Calculated properties

| compound | symmetry | case | lab value | theory | result |
|---|---|---|---|---|---|
| Pb$_2$SnHg$_2$S$_5$ | R3m, #160 | - | - | SevenNet-l3i5 (machine-learned potential) | E$_f$ -0.28 eV per atom |
| C14 TaCo$_2$ | P6$_3$/mmc, #194 | +3% uniaxial strain along [11-20] | unstrained TaCo2 (C14, P63/mmc): a = 4.838, c = 7.835 Å; unstrained TaCo2 (α, MgZn2 type, P63/mmc): density = 12.73 g/cm³ (X-ray density, X-ray diffraction) | r2SCAN | lattice parameter c 7.651 Å; volumetric mass density 13.22 g cm⁻³; mean nearest-neighbor separation 2.476 Å; shortest Co–X distance (X in the first shell) 2.345 Å; longest Co–neighbour distance in the first coordination sphere 2.432 Å; ⟨ε$_⊥$⟩ -0.796 % |